Simulation summary

HfSiO4, migration of the F_O–V_O pair, zircon-type, 3+ charge state | DFT-r2SCAN (remark: The guest and the vacancy have formal charges of one sign, so they may repel, and be kept together only by the definition; The r2SCAN search in 324 sites also met a path whose top is at only about 1.7 eV; this method missed its lab check) | migration barrier (in all three dimensions): 2.44 eV